DFT results

crystal; case; functional; remark; ΔE_seg (bulk Mo substitutional reference, negative = exothermic segregation) [eV]
bcc Mo symmetric tilt Σ9 (221)/[1-10] GB with Sn solute; X_Mo substitutional at the GB, distance to GB plane 0.8 Å, one X atom per 0.89 nm²; r2SCAN; this method missed its lab check; -0.70